the gas-phase reaction Ir(hfac)(CO)2 → Ir(CO)2 + hfac, hfac: hexafluoroacetylacetonato; PBE0-D3(BJ); Ir-O bond distance to the departing ligand in the reactant complex: 2.032 angstrom; summed Wiberg-Mayer bond order to the departing ligand: 0.65; q_Bader(leaving ligand) in the reactant: -0.66 e; electronic dissociation energy with fragments kept at their geometries in the reactant: 586 kJ mol⁻¹